{"compound": "V2N", "space_group": "P-31m", "system": "dissolved Co, rich limits set by the pure elements or spontaneous vacancies, ignoring other compounds", "method": "RPBE on r2SCAN geometries", "remark": "the same calculation in r2SCAN missed its lab check; this route is in doubt", "activation energy for V-vacancy-mediated diffusion at equilibrium under V-rich conditions, referenced to the most stable site [eV]": 4.59, "equilibrium Ea for V-vacancy-assisted diffusion from the ground-state site, N-rich [eV]": 3.32}